Computed values

## rock-salt SrS in Fm-3m, Cr on Sr's site
r2SCAN+rVV10 with HSE06 band edges results
no. of unpaired electrons for defect charge +1: 3
no. of unpaired electrons for defect charge 0: 4
no. of unpaired electrons for defect charge -1: 5

## monoclinic HfO2 in P21/c, no. 14, Ti atom occupying a Hf lattice site complexed with a C atom occupying an O lattice site
r2SCAN meta-GGA results
remark: some electrons of C_O–Ti_Hf(-3) may be the host's own
binding energy of the complex for C_O (q = -2) + Ti_Hf (q = -1) ⇌ (C_O–Ti_Hf) (q = -3) (> 0 is attractive): -0.48 eV

## LaGaOSe2 in Pca21, no. 29, (110)-oriented surface, outermost layer LaSe, subsurface Ga, from the bulk band edges
HSE06 hybrid DFT results
electron affinity χ: 3.01 eV

## 3C-SiC in F-43m, B on C's site
HSE06 hybrid DFT results
remark: further charges may be stable
PL FWHM (300 K, electron capture, initial charge 0): 0.46 eV